Q: What does RPBE//r2SCAN+rVV10 give for a neutral Se atom on As's site in bare (111)B face of GaAs reconstructed with 2×2 periodicity (periodic surface cell, 1.66 nm²) (remark: r2SCAN+rVV10 missed its lab check; includes a rearrangement of the surface; its electronic state is in doubt)?
A: The third-atomic-layer segregation energy referenced to the fifth atomic layer (negative if exothermic) is 0.00 eV.